Computed values

| Formula | Symmetry | System | Functional | C_Q(¹¹B) [MHz] | η_Q | Voronoi spin population of the atom [electrons] | Local s-channel spin population (PAW-sphere projection) [electrons] | p-projected spin magnetization within the atom's PAW sphere [electrons] |
|---|---|---|---|---|---|---|---|---|
| BN | F-43m | interstitial H, charge 0, spin 1/2, about C3v symmetry, nucleus: B with 4 N at 1.54 to 1.57 Å, 2.23 Å from the atom with the most spin, mean of 3 alike | HSE | -0.20 | 0.03 | 0.022 | 0.003 | 0.003 |